Calculated properties

monoclinic hafnium dioxide (P2$_1$/c, no. 14), F$_{O}$-In$_{Hf}$ complex, charge +1, spin 1/2, on the O site with 3 Hf at a mean 2.08 Å, about C1 symmetry, nucleus: Hf with 7 O at 2.04 to 2.26 Å, 2.26 Å from the atom with the most spin by HSE06 hybrid DFT -> Voronoi atomic spin population ρ -0.011 electrons, spin-up minus spin-down p occupation in the atom's PAW sphere -0.001 electrons, integrated d spin density inside the atomic PAW sphere -0.010 electrons
monoclinic zirconium oxide (P2$_1$/c, no. 14), Hf$_{Zr}$-N$_{O}$ complex, charge +2, spin 1/2, on the O site with 3 Zr at a mean 2.09 Å, about C1 symmetry, nucleus: Hf with 6 O at 2.06 to 2.25 Å and 1 N at 2.24 Å, part of the defect, 2.24 Å from the atom with the most spin by PBEsol on HSE06 geometries -> Voronoi atomic spin population ρ -0.002 electrons
4H-carborundum (P6$_3$mc, no. 186), Mg$_{Si}$-Si$_{C}$ complex, 4H polytype, charge +3, spin 1/2, on the quasi-cubic site of C and the quasi-cubic site of Si, about Cs symmetry, nucleus: Mg with 3 C at 2.15 to 2.52 Å and 3 Si at 2.37 to 2.39 Å, part of the defect, 2.37 Å from the atom with the most spin by DD-PBE0 on HSE06 geometries -> Voronoi atomic spin population ρ 0.132 electrons
α-Al2O3 (R-3c), Y on Al's site next to a vacancy of Al, charge 0, spin 1/2, about C1 symmetry, nucleus: Y with 7 O at 2.09 to 2.83 Å, part of the defect, 7.11 Å from the atom with the most spin by r2SCAN on HSE06 geometries (remark: a lower, rearranged state exists) -> Voronoi atomic spin population ρ 0.000 electrons
ordered Hf$_{0.5}$Zr$_{0.5}$O$_2$ (Pc, no. 7), Al$_{Hf}$-H$_{i}$ complex, polar orthorhombic phase, Hf and Zr in alternate (001) planes, charge +1, spin 1/2, about C1 symmetry, nucleus: Hf with 7 O at 2.08 to 2.22 Å, 2.13 Å from the atom with the most spin by PBEsol on HSE06 geometries (remark: a lower, rearranged state exists) -> Voronoi atomic spin population ρ -0.012 electrons
diamond cubic Si (Fd-3m), Ga on Si's site next to interstitial Mn, charge 0, spin 2, about Cs symmetry, nucleus: Si with 3 Si at 2.34 to 2.39 Å, 1 Ga at 2.45 Å and 1 Mn at 2.77 Å, 2.77 Å from the atom with the most spin by PBEsol on HSE06 geometries -> Voronoi atomic spin population ρ 0.040 electrons